Calculated properties

HSE06-D3(BJ)//r2SCAN+rVV10 gives the reaction Ru(tmm)(CO)3 → Ru(tmm)(CO)2* + CO (Ru(tmm)(CO)3 = tricarbonyl(trimethylenemethane)ruthenium) at a full inhibitor layer of (dimethylamino)dimethyl(3,3,3-trifluoropropyl)silane (bound by SiMe2(C2H4CF3)(NMe2) + H* → SiC5H10F3* + C2H7N; 0.7 per nm²) on methylated amorphous SiO2 (a model of SiOCH), with 2.8 Si-CH3 and 1.4 OH per nm² (1.45 nm² cell) (remark: not checked against measurements; one patch of a glass that a learned potential made; the slab may have a lower form) an E$_{TS}$ relative to the separated reactants of 1.32 eV, an activation barrier from the adsorbed state of 1.95 eV, a shift of the transition-state energy by the inhibitor, inhibited less uninhibited surface, each at its best site of 0.17 eV, an adsorbed-product state energy with respect to the isolated reactants of 1.31 eV and an energy of the separated products relative to the separated reactants of 1.45 eV.